First-principles data

According to r2SCAN, MnRuSi2 in Pmma has a m(Mn) of 0.75 μ_B.